Calculated properties

The Fe_Hf defect in m-HfO2 (charge -2, spin 2, about C1 symmetry, nucleus: Fe with 6 O at 2.09 to 2.32 Å, part of the defect and with the most spin) was studied in HSE06 hybrid DFT (remark: transition-metal guests' couplings missed their lab check; the orbital term is left out, and may be large), where its smallest-magnitude eigenvalue of the iron-57 hyperfine A-tensor equals -10.7 MHz, its ⁵⁷Fe hyperfine coupling constant A2 (principal values A1, A2, A3 in order of magnitude) equals -26.7 MHz, its largest-magnitude principal component of A(⁵⁷Fe) equals -29.4 MHz and its core-polarization contribution to the ⁵⁷Fe isotropic hyperfine coupling constant equals -31.7 MHz.